- GaAlBN$_3$ [Cc]: r2SCAN density 4.03 g/cm³, energy above competing phases 151 meV/atom, cohesive energy 5.57 eV/atom
- palladium diantimonide [Pnnm]: r2SCAN+rVV10 density 8.20 g/cm³, cohesive energy 3.69 eV/atom, states at Fermi level 0.409 per eV per atom [experiment: PdSb2 (pyrite, Pa-3): density = 8.625 g/cm³ (298 K)]